## ZnInGaTeS3 (P1)
r²SCAN+D3(BJ) results
E_mix (ref. ZnInGaTe4 and ZnInGaS4, both I-4): 25.57 meV per atom

## ZnInGaTe2S2 (P1)
r²SCAN+D3(BJ) results
E_mix (ref. ZnInGaTe4 and ZnInGaS4, both I-4): 24.88 meV per atom